- Al4GeSb2Se (I-42m, no. 121), in the Ga4GeSb2Se lattice: r2SCAN elastic constant C33 92.22 GPa, elastic constant C44 42.88 GPa, Poisson's ratio (Hill average) 0.264, longitudinal speed of sound in a polycrystal 5.150 km/s, transverse speed of sound in a polycrystal 2.917 km/s, elastic Debye temperature 324.6 K
- Ti5W4Ir (P4/mmm, no. 123): r2SCAN elastic constant C33 280.5 GPa, elastic constant C44 63.92 GPa, Poisson's ratio (Hill average) 0.374, longitudinal speed of sound in a polycrystal 4.814 km/s, transverse speed of sound in a polycrystal 2.161 km/s, elastic Debye temperature 290.4 K
- WPt6Ga (P4/mmm, no. 123): PBEsol elastic constant C33 360.4 GPa, elastic constant C44 97.13 GPa, Poisson's ratio (Hill average) 0.347, longitudinal speed of sound in a polycrystal 4.453 km/s, transverse speed of sound in a polycrystal 2.155 km/s, elastic Debye temperature 292.7 K
- Rb2CdTiO4 (I-4, no. 82): PBEsol elastic constant C33 38.60 GPa, elastic constant C44 19.61 GPa, Poisson's ratio (Hill average) 0.366, longitudinal speed of sound in a polycrystal 3.741 km/s, transverse speed of sound in a polycrystal 1.720 km/s, elastic Debye temperature 218.7 K
- ScTiNi4Al2 (P-6m2): HSE06 elastic constant C33 202.4 GPa, elastic constant C44 23.01 GPa, Poisson's ratio (Hill average) 0.372, longitudinal speed of sound in a polycrystal 5.840 km/s, transverse speed of sound in a polycrystal 2.634 km/s, elastic Debye temperature 369.6 K
- CuCoGe (P-62m, no. 189): PBEsol elastic constant C33 157.3 GPa, elastic constant C44 83.19 GPa, Poisson's ratio (Hill average) 0.376, longitudinal speed of sound in a polycrystal 5.063 km/s, transverse speed of sound in a polycrystal 2.259 km/s, elastic Debye temperature 330.1 K
- CrB3 (R-3m, no. 166): PBEsol elastic constant C33 277.7 GPa, elastic constant C44 238.2 GPa, Poisson's ratio (Hill average) 0.228, longitudinal speed of sound in a polycrystal 10.55 km/s, transverse speed of sound in a polycrystal 6.266 km/s, elastic Debye temperature 1043 K
- BiAlCl6 (R-3, no. 148): PBEsol elastic constant C33 59.52 GPa, elastic constant C44 28.34 GPa, Poisson's ratio (Hill average) 0.226, longitudinal speed of sound in a polycrystal 3.719 km/s, transverse speed of sound in a polycrystal 2.214 km/s, elastic Debye temperature 252.9 K
- Pt4SSe6Te (P3m1, no. 156): rVV10 elastic constant C33 41.45 GPa, elastic constant C44 26.18 GPa, Poisson's ratio (Hill average) 0.264
- In2PbC (P63/mmc, no. 194): HISS elastic constant C33 106.9 GPa, elastic constant C44 22.63 GPa, Poisson's ratio (Hill average) 0.296, longitudinal speed of sound in a polycrystal 3.552 km/s, transverse speed of sound in a polycrystal 1.911 km/s, elastic Debye temperature 232.6 K
- Rb2TeCl4I2 (I4/m), on the lattice of Cs2TeCl4I2: r2SCAN elastic constant C33 11.57 GPa, elastic constant C44 4.78 GPa, Poisson's ratio (Hill average) 0.286, longitudinal speed of sound in a polycrystal 1.865 km/s, transverse speed of sound in a polycrystal 1.020 km/s, elastic Debye temperature 101.1 K
- Zn3WN4 (I-42m, no. 121): PBEsol elastic constant C33 216.5 GPa, elastic constant C44 80.37 GPa, Poisson's ratio (Hill average) 0.327, longitudinal speed of sound in a polycrystal 5.719 km/s, transverse speed of sound in a polycrystal 2.900 km/s, elastic Debye temperature 422.0 K
- CsCuSe (P63/mmc, no. 194): PBEsol elastic constant C33 59.32 GPa, elastic constant C44 16.60 GPa
- NiPbCl6 (R-3, no. 148): optB88-vdW elastic constant C33 53.84 GPa, elastic constant C44 14.75 GPa, Poisson's ratio (Hill average) 0.348, longitudinal speed of sound in a polycrystal 3.490 km/s, transverse speed of sound in a polycrystal 1.685 km/s, elastic Debye temperature 194.9 K
- Mo8Pd (I4/mmm, no. 139): r2SCAN elastic constant C33 422.5 GPa, elastic constant C44 75.65 GPa, Poisson's ratio (Hill average) 0.355, longitudinal speed of sound in a polycrystal 5.922 km/s, transverse speed of sound in a polycrystal 2.811 km/s, elastic Debye temperature 376.4 K
- Hf2TiS6 (P-31m): r2SCAN+rVV10 elastic constant C33 39.78 GPa, elastic constant C44 11.16 GPa, Poisson's ratio (Hill average) 0.218
- Ru2PtAl3 (P4/mmm, no. 123): r2SCAN elastic constant C33 382.9 GPa, elastic constant C44 112.7 GPa, Poisson's ratio (Hill average) 0.288, longitudinal speed of sound in a polycrystal 6.084 km/s, transverse speed of sound in a polycrystal 3.319 km/s, elastic Debye temperature 462.4 K
- IrPtNi2Al4 (I4mm, no. 107): PBEsol elastic constant C33 220.1 GPa, elastic constant C44 115.9 GPa, Poisson's ratio (Hill average) 0.357, longitudinal speed of sound in a polycrystal 5.306 km/s, transverse speed of sound in a polycrystal 2.505 km/s, elastic Debye temperature 357.5 K
- RhTi4Al5 (P4/mmm, no. 123): r2SCAN elastic constant C33 174.6 GPa, elastic constant C44 122.9 GPa, Poisson's ratio (Hill average) 0.249, longitudinal speed of sound in a polycrystal 7.187 km/s, transverse speed of sound in a polycrystal 4.156 km/s, elastic Debye temperature 549.8 K
- VCoGe2 (P4/nmm, no. 129): r2SCAN elastic constant C33 240.7 GPa, elastic constant C44 97.65 GPa, Poisson's ratio (Hill average) 0.254, longitudinal speed of sound in a polycrystal 5.943 km/s, transverse speed of sound in a polycrystal 3.414 km/s, elastic Debye temperature 474.9 K
- Pt6CdAl (P4/mmm, no. 123), in the Pt6InAl lattice: PBEsol elastic constant C33 299.6 GPa, elastic constant C44 100.8 GPa, Poisson's ratio (Hill average) 0.354, longitudinal speed of sound in a polycrystal 4.307 km/s, transverse speed of sound in a polycrystal 2.050 km/s, elastic Debye temperature 276.9 K
- KLaO2 (P63/mmc, no. 194), external pressure of 10 GPa: HSE06 elastic constant C33 143.1 GPa, elastic constant C44 34.99 GPa, Poisson's ratio (Hill average) 0.318, longitudinal speed of sound in a polycrystal 5.786 km/s, transverse speed of sound in a polycrystal 2.991 km/s, elastic Debye temperature 390.4 K
- NbWAl10 (P312, no. 149): PBEsol elastic constant C33 261.8 GPa, elastic constant C44 96.71 GPa, Poisson's ratio (Hill average) 0.204, longitudinal speed of sound in a polycrystal 7.059 km/s, transverse speed of sound in a polycrystal 4.303 km/s, elastic Debye temperature 566.7 K
- CoPtNi3Al3 (P4mm): PBEsol elastic constant C33 222.2 GPa, elastic constant C44 141.3 GPa, Poisson's ratio (Hill average) 0.340, longitudinal speed of sound in a polycrystal 5.710 km/s, transverse speed of sound in a polycrystal 2.815 km/s, elastic Debye temperature 413.1 K